Calculated properties

r2SCAN+rVV10//rev-vdW-DF2 run on the reaction Zn(C2H5)2F* + RuOF3* → RuO(C2H5)F3* + Zn(C2H5)F* on Ru(0001) (remark: the same calculation in rev-vdW-DF2 missed its lab check; further bonds break past the saddle) finished: E_act vs. separately adsorbed reactants = 0.86 eV